InGaZnO₄ in the amorphous state, Zn atom (bonded to 5 O; 2.97 Å from the defect) at interstitial H (charge -1; as H on metal; nearest metals Zn at 1.6 Å, Ga at 1.7 Å, Zn at 3.0 Å, Zn at 3.2 Å and Ga at 3.3 Å) by DFT-r2SCAN (remark: not checked against measurements; a learned potential made the glass; usually not the lowest form at this charge; without the cell's charged background, about 0.2 eV higher per unit of positive charge; with the core hole its sign may differ) → initial-state Zn 1s core-level binding energy shift relative to the Zn average in the defect-free film -0.39 eV, initial-state zinc 1s core-electron binding energy minus that of the same atom without the defect 0.03 eV